HSE06 predicts that a (110)-oriented film of Sr5MgIn4 (roughly 9 angstroms thick) has a computed band gap of 0.00 eV. HSEsol predicts that triclinic Si2Sb2TeS5 (P1) has a computed band gap of 1.30 eV. PBEsol+DMFT gives Y3NiGa3Sn2 (P-62m) a computed band gap of 0.00 eV. GGA-PBEsol predicts that monoclinic Ta4Nb4HfTiC10 (P2/m) has a computed band gap of 0.00 eV. LDA predicts that tetragonal RbCl2 (I4/mmm) has a computed band gap of 2.23 eV. LDA gives InPS3 (Immm) a computed band gap of 1.51 eV. HSEsol predicts that the (110) surface plane of tetragonal RuCo4Al5 (P4/mmm) (t_film = 8.1 Å) has a computed band gap of 0.00 eV. r²SCAN predicts that the (311) surface plane of Cu3Au-type MnPt3 (t_film = 4.7 Å) has a computed band gap of 0.00 eV. HSE06 predicts that Ti3Rh2Pt2 (C2/m) has a computed band gap of 0.00 eV. r²SCAN gives the (110) surface plane of cubic Cs2NaCrF6 (Fm-3m) (t_film = 9.2 Å) a computed band gap of 2.85 eV. HSE06 gives Sc5Pd4Zn (P4/mmm) a computed band gap of 0.00 eV. HISS gives the (100) surface plane of monoclinic Co2Ni3Al2 (C2/m) (t_film = 7.5 Å) a computed band gap of 0.00 eV. LDA predicts that a 2D sheet of monoclinic In8TeS2Se5 (Pm) (thickness of 2 layers) has a computed band gap of 0.87 eV. HSE06 predicts that the (010) surface of MgCdSe2 (Cm) (10.6 Å film) has a computed band gap of 2.84 eV. HSE12+SOC predicts that the (010) surface plane of orthorhombic Cd2ZnS2Te (Imm2) (t_film = 8.4 Å) has a computed band gap of 2.00 eV. HSE06 predicts that ZrCuAl (P-62m) has a computed band gap of 0.00 eV.